Computed values

SOGGA gives substitutional Mg on the Zn site (MgZn) in Sr₂Ag₃Zn (space group Fmmm) (1 out of 6) (remark: doubtful: it includes the strain energy of another functional's geometry) a substitution energy of 0.23 eV.
r2SCAN+D4 gives the (100) surface plane of Li₂ZnSiS₄ (space group I4̄) (8.3 Å thick) a calculated band gap of 3.49 eV. In experiments on bulk Li2ZnSiS4 (orthorhombic), the band gap is 3.9 eV.